Formula & Space group & Method & Result \\
\hline
pseudobrookite TiGa$_2$O$_5$ & - & HSE06 & calculated lowest direct bandgap 4.72 eV \\
AcLuO$_3$ & Imma & HSE06 & calculated lowest direct bandgap 5.06 eV; calculated density 9.72 g/cc; energy above the lowest-energy combination of other phases 21 meV per atom \\